Relaxed structures from a DFT study of C on Al's site next to a vacancy of O in Al2O3 (R-3c)

They can include metastable forms and reference structures, such as a clean host or a free molecule. Learned potentials proposed many of the starting structures, and made any amorphous part.

A periodic cell (Al75CO113, charge +3), relaxed in HSE06:
189
Lattice="4.7596 10.9917 -4.3321 7.1393 -9.6178 -4.3321 -11.8989 -1.374 -4.3321" pbc="T T T"
Al 0.009 -0.024 -11.084
Al -0.012 -2.697 -10.558
Al 2.395 1.368 -10.591
Al -2.387 1.345 -10.548
O -3.121 -5.281 -9.767
O 1.656 -2.865 -9.754
O 4.044 -1.256 -9.761
O -0.597 -1.226 -9.804
O 1.52 0.017 -9.751
O 6.252 0.007 -9.783
O -3.408 0.099 -9.808
O 4.056 1.272 -9.757
O -3.097 5.38 -9.755
O -1.045 -4.05 -9.712
O -0.735 1.251 -9.724
O -3.114 2.874 -9.75
O 1.652 2.852 -9.743
O -0.922 4.097 -9.737
Al 7.129 -1.372 -8.957
Al -4.783 -5.486 -8.918
Al 0.01 -5.498 -8.901
Al 2.39 -1.374 -8.924
Al -0.006 2.71 -8.897
Al -4.761 2.758 -8.922
Al 4.758 2.763 -8.899
Al -2.387 6.849 -8.908
Al 0.016 -0.067 -8.538
Al -4.713 0.056 -8.537
Al -4.752 -8.243 -8.41
Al -2.345 -4.264 -8.373
Al 2.359 -4.111 -8.435
Al 4.731 0.029 -8.446
Al -2.386 4.099 -8.42
Al 2.367 4.095 -8.411
Al -4.74 8.246 -8.423
Al 9.508 0.014 -8.283
O -1.75 -2.508 -7.679
O -3.676 -1.408 -7.661
C -2.392 -1.389 -7.675
O -3.83 -9.619 -7.584
O -1.64 -8.355 -7.577
O -6.398 -8.348 -7.584
O -4.012 -6.726 -7.594
O 0.727 -6.739 -7.581
O -6.189 -5.479 -7.581
O 3.293 -5.479 -7.587
O -3.979 -4.153 -7.639
O 0.675 -4.195 -7.595
O 5.487 -4.234 -7.577
O -6.357 -2.633 -7.568
O 3.083 -2.635 -7.582
O 0.9 -1.369 -7.561
O 5.619 -1.393 -7.643
O -1.757 -0.285 -7.605
O -6.347 -0.122 -7.589
O 3.104 -0.116 -7.582
O 0.69 1.435 -7.58
O -4.029 1.469 -7.563
O 5.495 1.484 -7.587
O 10.244 1.506 -7.579
O -6.215 2.746 -7.585
O -1.484 2.699 -7.564
O 3.292 2.74 -7.578
O 8.055 2.783 -7.631
O -4.044 4.011 -7.579
O 0.721 3.984 -7.571
O 5.475 4.022 -7.593
O -6.45 5.604 -7.57
O -1.65 5.595 -7.58
O 3.104 5.634 -7.584
O -3.83 6.867 -7.587
O -6.398 8.121 -7.63
O -1.637 8.122 -7.579
O -4.009 9.735 -7.593
O -1.445 -5.52 -7.549
O 7.877 -2.6 -7.516
O 10.392 -1.381 -7.521
O 7.839 -0.14 -7.534
O 0.934 6.844 -7.548
Al 9.58 -2.861 -6.869
Al -7.119 1.358 -6.759
Al 2.359 1.363 -6.75
Al 7.16 1.443 -6.751
Al -7.143 -6.884 -6.739
Al -2.381 -6.904 -6.71
Al 2.376 -6.839 -6.734
Al -4.733 -2.777 -6.679
Al 4.704 -2.782 -6.747
Al 0.031 -2.704 -6.677
Al -2.434 1.365 -6.679
Al -4.774 5.51 -6.748
Al -0.018 5.459 -6.727
Al 4.765 5.496 -6.744
Al -2.375 9.612 -6.749
Al 6.904 -1.328 -6.395
Al 4.762 -5.499 -6.254
Al -7.112 -1.377 -6.26
Al 2.399 -1.359 -6.264
Al -9.516 2.709 -6.264
Al -0.023 2.719 -6.263
Al 4.737 2.75 -6.262
Al -4.778 2.771 -6.271
Al -2.386 6.86 -6.257
Al 7.154 6.872 -6.256
Al 2.36 -9.552 -6.226
Al -4.777 -5.546 -6.243
Al 0.007 -5.491 -6.243
Al 2.35 6.822 -6.229
O 4.003 -9.738 -5.377
O 6.399 -8.152 -5.442
O 1.631 -8.096 -5.42
O -0.933 -6.856 -5.401
O 3.835 -6.857 -5.428
O -3.123 -5.622 -5.422
O 1.651 -5.578 -5.421
O 6.418 -5.606 -5.417
O -5.462 -4.031 -5.412
O -0.749 -3.978 -5.444
O 4.049 -4.002 -5.415
O -8.033 -2.751 -5.417
O -3.285 -2.783 -5.365
O 1.467 -2.733 -5.401
O 6.234 -2.717 -5.429
O -10.21 -1.48 -5.414
O -5.441 -1.493 -5.43
O -0.71 -1.47 -5.359
O 4.049 -1.482 -5.417
O -7.843 0.12 -5.419
O -3.147 0.115 -5.36
O 1.671 0.107 -5.406
O 6.419 0.087 -5.401
O -0.956 1.335 -5.424
O -10.441 1.374 -5.408
O -5.697 1.403 -5.414
O 3.836 1.373 -5.412
O -3.132 2.635 -5.396
O 1.631 2.613 -5.412
O -7.887 2.662 -5.41
O 6.355 2.676 -5.421
O -0.737 4.217 -5.407
O 4.015 4.247 -5.433
O -5.514 4.251 -5.419
O -3.309 5.498 -5.416
O 1.448 5.479 -5.379
O 6.207 5.511 -5.419
O -0.72 6.745 -5.404
O 4.011 6.788 -5.43
O 1.661 8.331 -5.383
O 6.429 8.354 -5.425
O 3.843 9.629 -5.379
Al -2.382 -1.373 -4.67
Al -2.376 -4.198 -4.574
Al 2.406 -4.117 -4.569
Al -9.5 0 -4.564
Al -4.824 0.04 -4.581
Al 0.06 0.035 -4.572
Al 4.772 0.016 -4.56
Al -2.394 4.14 -4.577
Al 2.379 4.084 -4.587
Al 4.793 8.242 -4.565
Al 4.756 -8.218 -4.548
Al 2.372 -6.848 -4.095
Al -4.78 -2.816 -4.066
Al 0.072 -2.737 -4.061
Al 4.772 -2.725 -4.081
Al -7.146 1.391 -4.093
Al -2.42 1.431 -4.065
Al 2.4 1.362 -4.094
Al -0.008 5.481 -4.078
Al 4.783 5.481 -4.115
O 3.11 -5.368 -3.255
O 3.121 -2.852 -3.255
O -1.679 -2.729 -3.337
O -3.888 -1.314 -3.342
O -1.565 -0.099 -3.339
O -6.186 -0.014 -3.26
O 3.137 5.328 -3.273
O 0.92 -4.116 -3.248
O 0.739 -1.241 -3.217
O 3.333 0 -3.245
O 0.705 1.248 -3.25
O -4.049 1.26 -3.221
O 3.112 2.841 -3.248
O -1.652 2.862 -3.246
O 0.931 4.124 -3.227
Al 2.415 -1.374 -2.396
Al -0.007 2.744 -2.395
Al -2.378 -1.373 -2.171
Al 0.058 -0.008 -1.881

A periodic cell (Al75CO113, charge +2, net moment 1 μB), relaxed in HSE06:
189
Lattice="4.7596 10.9917 -4.3321 7.1393 -9.6178 -4.3321 -11.8989 -1.374 -4.3321" pbc="T T T"
Al 0.014 -0.028 -11.085
Al -0.014 -2.708 -10.561
Al -2.387 1.345 -10.553
Al 2.4 1.376 -10.591
O -3.127 -5.377 -9.762
O 1.665 -2.86 -9.751
O -0.584 -1.228 -9.806
O 6.256 0.002 -9.775
O -3.405 0.11 -9.806
O 4.06 1.27 -9.754
O -3.117 2.876 -9.75
O -3.103 5.381 -9.753
O -0.998 -4.077 -9.723
O 4.057 -1.258 -9.748
O 1.529 0.021 -9.749
O -0.731 1.252 -9.729
O 1.654 2.855 -9.747
O -0.924 4.1 -9.738
Al -4.783 -5.509 -8.916
Al -0.012 -5.483 -8.907
Al 2.401 -1.371 -8.919
Al 7.13 -1.386 -8.91
Al -0.003 2.714 -8.904
Al -4.768 2.763 -8.921
Al 4.753 2.764 -8.9
Al -2.388 6.849 -8.907
Al -2.404 -4.191 -8.465
Al 0.021 -0.068 -8.542
Al -4.713 0.055 -8.542
Al -4.753 -8.254 -8.414
Al 2.364 -4.105 -8.43
Al 4.764 0.015 -8.42
Al -2.386 4.098 -8.423
Al 2.365 4.098 -8.422
Al -4.737 8.248 -8.425
Al 9.521 0.01 -8.281
O -1.745 -2.494 -7.666
C -2.389 -1.38 -7.671
O -3.827 -9.624 -7.586
O -6.402 -8.353 -7.585
O -1.641 -8.349 -7.581
O -4.025 -6.747 -7.588
O 0.715 -6.732 -7.582
O -6.202 -5.493 -7.577
O -1.473 -5.471 -7.574
O 3.29 -5.483 -7.589
O -4.001 -4.195 -7.6
O 0.685 -4.188 -7.586
O 5.485 -4.24 -7.583
O -6.354 -2.635 -7.571
O 3.106 -2.63 -7.578
O 7.865 -2.649 -7.597
O -3.672 -1.398 -7.643
O 0.909 -1.367 -7.561
O 5.683 -1.376 -7.591
O -1.755 -0.272 -7.611
O -6.349 -0.119 -7.586
O 3.118 -0.115 -7.578
O 7.861 -0.131 -7.558
O 0.694 1.435 -7.583
O -4.033 1.472 -7.561
O 5.497 1.493 -7.586
O 10.251 1.507 -7.582
O -1.485 2.697 -7.569
O 3.291 2.745 -7.583
O -6.221 2.753 -7.581
O 8.051 2.778 -7.633
O -4.042 4.011 -7.578
O 0.717 3.982 -7.579
O 5.47 4.027 -7.592
O -6.434 5.606 -7.575
O -1.652 5.593 -7.585
O 3.104 5.637 -7.588
O 0.934 6.845 -7.554
O -3.827 6.87 -7.585
O -6.388 8.126 -7.633
O -1.64 8.126 -7.579
O -4.004 9.736 -7.591
O 10.423 -1.382 -7.549
Al 9.518 -2.799 -6.805
Al -7.123 1.363 -6.756
Al 2.365 1.363 -6.752
Al 7.163 1.418 -6.752
Al -7.145 -6.885 -6.739
Al -2.381 -6.877 -6.733
Al 2.367 -6.837 -6.733
Al -4.731 -2.782 -6.683
Al 4.757 -2.754 -6.742
Al 0.026 -2.7 -6.684
Al -2.435 1.366 -6.683
Al -4.772 5.51 -6.743
Al -0.019 5.46 -6.733
Al 4.762 5.501 -6.737
Al -2.372 9.613 -6.735
Al -4.775 -5.537 -6.254
Al -0.004 -5.477 -6.259
Al 4.756 -5.492 -6.257
Al -7.11 -1.376 -6.267
Al 2.412 -1.366 -6.264
Al 7.105 -1.367 -6.282
Al -9.52 2.721 -6.264
Al -0.02 2.719 -6.268
Al -4.782 2.774 -6.268
Al 4.742 2.755 -6.261
Al -2.381 6.86 -6.256
Al 7.15 6.873 -6.257
Al 2.36 -9.556 -6.221
Al 2.343 6.821 -6.224
O 4.008 -9.732 -5.388
O 6.397 -8.158 -5.444
O 1.628 -8.096 -5.421
O 3.83 -6.856 -5.429
O -0.934 -6.849 -5.413
O -3.125 -5.624 -5.418
O 1.644 -5.579 -5.422
O 6.409 -5.622 -5.418
O -5.469 -4.029 -5.406
O -0.748 -3.971 -5.44
O 4.042 -4.004 -5.417
O -8.032 -2.751 -5.42
O -3.287 -2.782 -5.364
O 6.222 -2.752 -5.421
O 1.467 -2.731 -5.401
O -10.207 -1.48 -5.418
O -5.442 -1.493 -5.43
O -0.708 -1.464 -5.362
O 4.052 -1.481 -5.41
O -7.842 0.116 -5.419
O -3.147 0.117 -5.359
O 1.675 0.105 -5.41
O 6.428 0.101 -5.4
O -0.954 1.335 -5.428
O -10.443 1.361 -5.416
O -5.695 1.402 -5.411
O 3.84 1.376 -5.415
O -3.133 2.635 -5.398
O 1.634 2.612 -5.417
O -7.882 2.651 -5.413
O 6.354 2.684 -5.417
O -0.743 4.211 -5.417
O 4.011 4.25 -5.427
O -5.512 4.251 -5.413
O -3.308 5.496 -5.419
O 1.443 5.462 -5.407
O 6.202 5.514 -5.417
O -0.728 6.743 -5.418
O 4.011 6.788 -5.437
O 1.661 8.331 -5.391
O 6.427 8.356 -5.426
O 3.848 9.632 -5.387
Al -2.381 -1.373 -4.671
Al 4.752 -8.221 -4.551
Al -2.378 -4.197 -4.577
Al 2.406 -4.118 -4.573
Al -9.498 0.001 -4.567
Al -4.826 0.039 -4.578
Al 0.063 0.037 -4.576
Al 4.786 0.013 -4.573
Al -2.396 4.139 -4.576
Al 2.373 4.094 -4.579
Al 4.787 8.242 -4.559
Al 2.368 -6.851 -4.094
Al -4.784 -2.815 -4.067
Al 0.072 -2.738 -4.066
Al 4.777 -2.734 -4.088
Al -7.148 1.397 -4.097
Al -2.423 1.43 -4.066
Al 2.406 1.365 -4.098
Al -0.011 5.471 -4.093
Al 4.759 5.491 -4.097
O 3.105 -5.371 -3.254
O 3.122 -2.853 -3.255
O -1.679 -2.723 -3.344
O -3.891 -1.311 -3.345
O -1.566 -0.098 -3.344
O -6.187 -0.012 -3.257
O 0.706 1.244 -3.254
O 3.113 2.847 -3.251
O 3.11 5.363 -3.26
O 0.92 -4.115 -3.249
O 0.741 -1.242 -3.221
O 3.334 0.001 -3.248
O -4.053 1.263 -3.222
O -1.656 2.857 -3.248
O 0.923 4.105 -3.246
Al 2.418 -1.374 -2.399
Al -0.008 2.742 -2.399
Al -2.38 -1.375 -2.171
Al 0.06 -0.01 -1.886

A periodic cell (Al75CO113, charge +3), relaxed in HSE06:
189
Lattice="4.7596 10.9917 -4.3321 7.1393 -9.6178 -4.3321 -11.8989 -1.374 -4.3321" pbc="T T T"
Al -0.013 -0.006 -11.076
Al -0.001 -2.762 -10.611
Al 2.377 1.306 -10.579
Al -2.374 1.41 -10.617
O -3.128 -5.444 -9.857
O -0.859 -4.159 -9.86
O -3.319 0.054 -9.758
O -3.103 2.871 -9.757
O -3.076 5.394 -9.765
O 1.655 -2.876 -9.748
O -0.738 -1.27 -9.73
O 4.033 -1.263 -9.749
O 1.449 -0.03 -9.734
O 6.218 0.002 -9.739
O -0.743 1.238 -9.726
O 4.023 1.261 -9.746
O 1.629 2.804 -9.696
O -0.92 4.084 -9.733
O -3.142 -2.82 -9.532
Al 0.076 -5.439 -9.084
Al -4.699 -5.543 -9.022
Al 2.39 -1.402 -8.91
Al 7.15 -1.381 -8.92
Al -2.337 -1.138 -8.923
Al -0.026 2.708 -8.86
Al 4.761 2.739 -8.909
Al -4.75 2.759 -8.92
Al -2.377 6.883 -8.906
Al 2.396 -4.125 -8.45
Al -4.766 -8.258 -8.449
Al -4.801 0.036 -8.419
Al 0.047 -0.01 -8.411
Al 4.752 -0.006 -8.427
Al 9.524 -0.02 -8.41
Al -2.379 4.126 -8.42
Al 2.379 4.113 -8.352
Al -4.766 8.241 -8.426
C -2.93 -3.302 -8.324
O -3.811 -4.006 -7.754
O -1.901 -2.817 -7.75
O -3.845 -9.611 -7.563
O -6.398 -8.342 -7.583
O -1.685 -8.331 -7.564
O -3.993 -6.698 -7.592
O 0.615 -6.679 -7.573
O -6.108 -5.455 -7.573
O 3.284 -5.491 -7.582
O 0.613 -4.271 -7.607
O 5.494 -4.24 -7.576
O 3.089 -2.656 -7.57
O -6.389 -2.622 -7.574
O 0.893 -1.421 -7.577
O 5.667 -1.389 -7.587
O -6.424 -0.103 -7.567
O 3.095 -0.132 -7.582
O -4.022 1.492 -7.581
O 0.726 1.471 -7.564
O 5.488 1.482 -7.587
O 10.241 1.485 -7.576
O -1.454 2.744 -7.575
O 3.31 2.741 -7.595
O -6.211 2.753 -7.579
O 8.064 2.751 -7.589
O -4.021 4.014 -7.6
O 0.729 4.01 -7.584
O 5.483 4.014 -7.617
O -6.382 5.61 -7.628
O -1.636 5.617 -7.598
O 3.112 5.61 -7.61
O -3.824 6.879 -7.591
O 0.928 6.861 -7.602
O -6.42 8.129 -7.578
O -1.644 8.135 -7.582
O -4.037 9.735 -7.577
O 7.893 -2.618 -7.54
O 10.413 -1.391 -7.549
O -3.844 -1.303 -7.534
O -1.636 -0.152 -7.543
O 7.877 -0.127 -7.534
Al -4.741 5.506 -6.772
Al -7.134 -6.863 -6.747
Al 2.393 -6.87 -6.741
Al 9.594 -2.879 -6.709
Al 0.079 -2.788 -6.675
Al 4.745 -2.773 -6.74
Al -7.141 1.389 -6.739
Al -2.381 1.411 -6.72
Al 2.384 1.362 -6.731
Al 7.133 1.386 -6.746
Al -0.001 5.492 -6.725
Al 4.768 5.49 -6.744
Al -2.378 9.622 -6.74
Al -2.515 -7.046 -6.602
Al -4.832 -2.613 -6.633
Al 4.761 -5.508 -6.262
Al 7.054 -1.375 -6.317
Al -9.54 2.71 -6.279
Al -4.741 2.744 -6.279
Al 4.759 2.742 -6.26
Al -2.369 6.872 -6.256
Al 2.384 6.865 -6.252
Al 2.374 -9.613 -6.24
Al -4.816 -5.562 -6.187
Al 0.126 -5.514 -6.158
Al 2.399 -1.373 -6.25
Al -7.187 -1.339 -6.244
Al -2.442 -1.279 -6.151
Al 0.006 2.744 -6.23
Al 7.153 6.871 -6.246
O -0.966 -6.836 -5.478
O -3.109 -5.593 -5.505
O -0.765 -4.053 -5.503
O -5.449 -3.996 -5.455
O -0.758 -1.539 -5.467
O 4.022 -9.74 -5.407
O 1.634 -8.108 -5.434
O 6.404 -8.147 -5.421
O 3.841 -6.879 -5.419
O 1.711 -5.594 -5.399
O 6.408 -5.634 -5.422
O 4.064 -4.014 -5.402
O 1.46 -2.769 -5.409
O -8.057 -2.738 -5.414
O -3.31 -2.718 -5.428
O 6.249 -2.747 -5.404
O -10.252 -1.494 -5.415
O -5.523 -1.451 -5.379
O 4.048 -1.496 -5.413
O -7.888 0.143 -5.399
O 1.647 0.092 -5.417
O 6.42 0.11 -5.405
O -3.144 0.161 -5.382
O -10.458 1.354 -5.413
O -5.705 1.412 -5.399
O -0.93 1.359 -5.417
O 3.837 1.363 -5.422
O -3.103 2.648 -5.418
O 1.662 2.622 -5.424
O 6.405 2.641 -5.417
O -7.904 2.677 -5.372
O -5.429 4.237 -5.441
O -0.724 4.234 -5.42
O 4.038 4.226 -5.444
O -3.286 5.504 -5.419
O 1.462 5.495 -5.422
O 6.226 5.49 -5.436
O -0.716 6.757 -5.411
O 4.036 6.755 -5.435
O 1.651 8.352 -5.422
O 6.417 8.358 -5.43
O 3.833 9.605 -5.415
Al 4.759 -8.259 -4.587
Al -2.39 -4.121 -4.58
Al -9.54 -0.008 -4.574
Al 0.001 -0.006 -4.573
Al 4.756 0.002 -4.57
Al -2.368 4.13 -4.582
Al 2.39 4.113 -4.587
Al 4.764 8.233 -4.581
Al 2.429 -4.107 -4.542
Al -4.802 0.044 -4.537
Al 2.399 -6.871 -4.085
Al 4.801 -2.741 -4.087
Al -7.179 1.404 -4.082
Al -2.386 1.383 -4.075
Al 2.378 1.368 -4.087
Al 0.019 5.496 -4.075
Al 4.775 5.491 -4.114
Al 0.006 -2.753 -4.049
Al -4.755 -2.734 -4.036
O 3.131 -5.375 -3.25
O 0.927 -4.13 -3.267
O -1.655 -2.867 -3.274
O 3.134 -2.86 -3.25
O 0.725 -1.27 -3.262
O -1.464 -0.017 -3.264
O 0.724 1.244 -3.257
O -1.661 2.859 -3.252
O 0.918 4.084 -3.287
O 3.131 5.333 -3.3
O -4.038 -1.247 -3.241
O -6.237 0.03 -3.236
O 3.303 -0.005 -3.247
O -4.049 1.277 -3.244
O 3.112 2.843 -3.242
Al -2.383 -1.374 -2.396
Al 2.383 -1.38 -2.407
Al -0.005 2.729 -2.43
Al -0.003 -0.01 -1.923

A periodic cell (Al75CO113, charge +2, net moment 1 μB), relaxed in HSE06:
189
Lattice="4.7596 10.9917 -4.3321 7.1393 -9.6178 -4.3321 -11.8989 -1.374 -4.3321" pbc="T T T"
Al -0.017 -0.016 -11.067
Al -2.375 -4.128 -10.906
Al 0.003 -2.764 -10.61
Al 2.373 1.293 -10.576
Al -2.382 1.388 -10.602
O -3.145 -5.454 -9.82
O -0.833 -4.151 -9.83
O -3.127 -2.767 -9.836
O -3.33 0.046 -9.761
O 6.207 -0.003 -9.752
O -3.106 2.866 -9.753
O -3.072 5.39 -9.762
O 1.665 -2.88 -9.741
O -0.748 -1.298 -9.713
O 4.03 -1.266 -9.747
O 1.44 -0.038 -9.732
O -0.746 1.229 -9.73
O 4.018 1.259 -9.744
O 1.631 2.795 -9.693
O -0.919 4.075 -9.729
Al 0.084 -5.441 -9.07
Al -4.713 -5.559 -9.024
Al -2.456 -1.339 -9.025
Al 2.384 -1.399 -8.903
Al 7.147 -1.382 -8.901
Al -0.025 2.689 -8.859
Al 4.759 2.732 -8.903
Al -4.762 2.758 -8.916
Al -2.369 6.88 -8.905
Al -4.762 -8.267 -8.444
Al 2.405 -4.124 -8.44
Al -4.782 0.022 -8.435
Al -0.013 -0.049 -8.414
Al 4.758 -0.014 -8.42
Al 9.521 -0.025 -8.409
Al -2.379 4.116 -8.418
Al -4.761 8.24 -8.423
Al 2.375 4.113 -8.345
C -2.519 -3.862 -7.779
O -3.841 -9.619 -7.561
O -6.396 -8.349 -7.58
O -1.68 -8.336 -7.564
O -3.995 -6.714 -7.576
O 0.624 -6.688 -7.564
O -6.101 -5.46 -7.568
O 3.29 -5.497 -7.578
O 0.64 -4.283 -7.583
O 5.496 -4.243 -7.571
O -3.738 -4.012 -7.593
O 3.102 -2.656 -7.562
O -6.381 -2.625 -7.571
O 7.868 -2.629 -7.584
O -3.83 -1.353 -7.568
O 0.9 -1.427 -7.571
O 5.674 -1.38 -7.575
O 10.457 -1.382 -7.588
O -1.669 -0.201 -7.568
O -6.413 -0.104 -7.568
O 3.097 -0.132 -7.58
O 7.845 -0.086 -7.619
O -4.028 1.485 -7.582
O 0.713 1.451 -7.566
O 5.478 1.49 -7.59
O 10.241 1.481 -7.575
O -1.458 2.729 -7.578
O 3.302 2.741 -7.588
O -6.215 2.758 -7.569
O 8.063 2.755 -7.589
O -4.018 4.009 -7.594
O 0.724 4 -7.582
O 5.479 4.018 -7.611
O -6.37 5.61 -7.616
O -1.634 5.609 -7.601
O 3.112 5.604 -7.593
O -3.819 6.874 -7.589
O 0.93 6.857 -7.595
O -6.404 8.134 -7.573
O -1.641 8.133 -7.588
O -4.031 9.733 -7.577
O -1.788 -2.868 -7.547
Al 7.129 1.38 -6.757
Al -4.737 5.502 -6.763
Al -7.132 -6.875 -6.741
Al 2.401 -6.878 -6.737
Al 0.082 -2.791 -6.671
Al 4.775 -2.757 -6.734
Al -4.805 -2.612 -6.655
Al -7.139 1.387 -6.738
Al -2.38 1.376 -6.741
Al 2.374 1.356 -6.732
Al -0.002 5.489 -6.721
Al 4.771 5.492 -6.723
Al -2.373 9.619 -6.736
Al -2.508 -7.056 -6.598
Al 4.762 -5.508 -6.264
Al 7.152 -1.363 -6.28
Al -9.532 2.749 -6.278
Al -4.735 2.738 -6.276
Al 4.754 2.745 -6.253
Al -2.369 6.871 -6.254
Al 2.378 -9.621 -6.239
Al -4.811 -5.569 -6.182
Al 2.405 -1.379 -6.249
Al -7.173 -1.344 -6.25
Al -2.426 -1.288 -6.186
Al 0.002 2.735 -6.231
Al 2.384 6.866 -6.228
Al 7.153 6.87 -6.238
Al 0.136 -5.52 -6.146
O -0.962 -6.843 -5.474
O -3.102 -5.604 -5.48
O -0.745 -4.07 -5.461
O -5.442 -4 -5.453
O 4.032 -9.73 -5.423
O 6.411 -8.15 -5.418
O 1.636 -8.113 -5.432
O 3.845 -6.881 -5.419
O 1.721 -5.6 -5.389
O 6.402 -5.645 -5.419
O 4.072 -4.014 -5.396
O 1.469 -2.773 -5.402
O -8.05 -2.74 -5.413
O -3.295 -2.712 -5.397
O 6.263 -2.745 -5.379
O -10.244 -1.492 -5.415
O -5.51 -1.455 -5.388
O -0.744 -1.54 -5.45
O 4.051 -1.496 -5.406
O -7.881 0.139 -5.401
O -3.141 0.146 -5.394
O 1.652 0.088 -5.414
O 6.407 0.129 -5.417
O -0.929 1.345 -5.424
O -10.452 1.359 -5.413
O -5.7 1.408 -5.397
O 3.833 1.365 -5.419
O -3.097 2.638 -5.42
O 1.659 2.622 -5.42
O -7.896 2.676 -5.362
O 6.398 2.65 -5.419
O -5.42 4.231 -5.43
O -0.725 4.227 -5.422
O 4.033 4.23 -5.426
O -3.281 5.499 -5.416
O 1.459 5.488 -5.427
O 6.225 5.493 -5.427
O -0.723 6.755 -5.422
O 4.04 6.753 -5.428
O 1.652 8.355 -5.428
O 6.42 8.359 -5.422
O 3.84 9.612 -5.423
Al 4.761 -8.262 -4.583
Al -9.534 -0.005 -4.576
Al 0.005 -0.014 -4.573
Al 4.766 0.004 -4.578
Al -2.363 4.122 -4.581
Al 2.385 4.125 -4.567
Al 4.756 8.238 -4.569
Al -2.38 -4.123 -4.54
Al 2.438 -4.108 -4.535
Al -4.794 0.036 -4.54
Al 2.399 -6.872 -4.079
Al 4.81 -2.739 -4.086
Al -7.173 1.402 -4.082
Al -2.381 1.377 -4.086
Al 2.384 1.372 -4.088
Al 0.021 5.503 -4.074
Al 4.745 5.505 -4.077
Al 0.013 -2.756 -4.044
Al -4.747 -2.737 -4.044
O 0.936 -4.13 -3.255
O -1.645 -2.871 -3.259
O 0.735 -1.272 -3.258
O -1.458 -0.018 -3.269
O 0.729 1.243 -3.256
O -1.655 2.852 -3.254
O 0.913 4.085 -3.283
O 3.105 5.371 -3.257
O 3.136 -5.378 -3.245
O 3.142 -2.861 -3.244
O -4.036 -1.248 -3.241
O -6.234 0.027 -3.24
O 3.31 -0.004 -3.246
O -4.045 1.274 -3.25
O 3.115 2.852 -3.239
Al -2.379 -1.373 -2.393
Al 2.39 -1.38 -2.403
Al 0.003 2.728 -2.426
Al 0.003 -0.011 -1.924
